First-principles data

We ran HSE06 on ScVSbO6 (space group C2/c, no. 15) and found that its calculated least direct gap is 2.75 eV and its calculated band gap with spin-orbit coupling is 2.68 eV.

We ran HSE06 on Li2Ag4P6O18·2H2O (space group P-1, no. 2) and found that its calculated least direct gap is 4.35 eV and its calculated band gap with spin-orbit coupling is 4.27 eV.

We ran HSE06 on Fr2NaCeBr6 (space group Fm-3m, no. 225) and found that its calculated least direct gap is 4.81 eV.

We ran HSE06 on SrLaZnRuO6 (space group Pc, no. 7) and found that its calculated least direct gap is 2.79 eV.

We ran HSE06 on BaCr2O4 (space group Pmmn, no. 59) and found that its calculated least direct gap is 4.12 eV.

We ran r2SCAN+rVV10 on Cd2SnCl8 (space group I-42m, no. 121) and found that its calculated least direct gap is 3.52 eV and its calculated band gap with spin-orbit coupling is 3.49 eV.

We ran GW (G₀W₀@r2SCAN) on Cd2Zn2Te3Se (space group C2, no. 5) and found that its calculated least direct gap is 1.98 eV, its quasiparticle weight at valence top is 0.78, its quasiparticle weight at conduction bottom is 0.80, its calculated band gap with spin-orbit coupling is 1.77 eV and its calculated least direct gap with spin-orbit coupling is 1.77 eV.

When C16H24O6 (space group P-1) is calculated with r2SCAN+rVV10, the calculated least direct gap is 3.67 eV.

When CoV2O6·2H2O (space group Pnma, no. 62) is calculated with HSE06, the calculated least direct gap is 3.24 eV.

We ran HSE06 on SrYSe2F (space group P4/nmm) and found that its calculated least direct gap is 0.79 eV and its calculated band gap with spin-orbit coupling is 0.68 eV.

We ran HSE06 on InCr3S5 (space group C2/m, no. 12) and found that its calculated least direct gap is 1.86 eV.

When Cs3KNp2Te6 (space group C2/m, no. 12) is calculated with HSE06, the calculated least direct gap is 1.69 eV.